Simulation summary

Calculations on the H-transfer step from adsorbed CH3CH to the Mo(110) surface, CH3CH* → CH2CH* + H* with r²SCAN+rVV10//rev-vdW-DF2 (remark: not checked against measurements) yield a reaction energy E_rxn, non-interacting separate adsorbates of -0.75 eV.
With rev-vdW-DF2, we obtain for the reaction Ru(CH3C(CH)C(CH2)CH3)(CO)3* → Ru(CO)3* + CH3C(CH)C(CH2)CH3* on Ru(0001) (remark: this method puts whole depositions too far uphill) a reaction energy E_rxn, non-interacting separate adsorbates of -0.63 eV.
With optB88-vdW//r²SCAN+rVV10, we obtain for the reaction AlH3(NMe3) → AlH2(NMe3)* + H* (AlH3(NMe3) = trihydrido(trimethylamine)aluminium) on bare Cu(111) (0.88 nm² cell) (remark: not checked against measurements) a ΔE, separated reactants → adsorbed products, annealed surface of -1.59 eV.
Calculations on the reaction O-AlMe2* + H2O + H2O → O-AlMe(OH)* + CH4 + H2O (co-reactant's ligand exchange; following O-H* + AlMe3 → O-AlMe2* + CH4; the grafted Al is bonded to one O and one OH of the surface) on α-cristobalite SiO2(101) with 4.9 single silanols per nm² (1.63 nm² cell) with r²SCAN+rVV10 (remark: not checked against measurements) yield an E_rxn (separated products vs. separated reactants) of -1.61 eV, an E(separated products, best site found) − E(separated reactants) of -1.90 eV, a reaction energy excluding product desorption (separated reactants to adsorbed products) of -2.28 eV and an energy cost of releasing both volatile products from the surface into the gas phase of 0.66 eV.